Calculated properties

bare Ru(0001) versus methylated amorphous SiO2 (a model of SiOCH), with 2.8 Si-CH3 and 1.4 OH per nm², initial uptake of tricarbonyl(1,3-cyclohexadiene)ruthenium after the inhibitor butanal (100 Pa; a layer with a one-molecule gap in each cell wherever it stays), precursor at 10 Pa by transition-state theory on r2SCAN+rVV10 (no better than guessing on published processes) (remark: this method missed its lab check on sticking probabilities; first steps on ideal surfaces, not a film's selectivity; one patch of a glass that a learned potential made; the limits are for a further step that takes 1 s or no time; the slab may have a lower form; this approach missed its lab check on selectivity; uptake on Ru(0001) may be too high) → lower limit of log_10[R_uptake(Ru(0001))/R_uptake(SiOCH)] at 150 °C 10.6, lower limit of log_10[R_uptake(Ru(0001))/R_uptake(SiOCH)] at 250 °C 8.3, lower limit of log_10[R_uptake(Ru(0001))/R_uptake(SiOCH)] at 350 °C 6.8, maximum log10 ratio of uptake rates, Ru(0001) over SiOCH, at 150 °C (upper bound) 11.6, maximum log10 ratio of uptake rates, Ru(0001) over SiOCH, at 250 °C (upper bound) 10.3, maximum log10 ratio of uptake rates, Ru(0001) over SiOCH, at 350 °C (upper bound) 8.3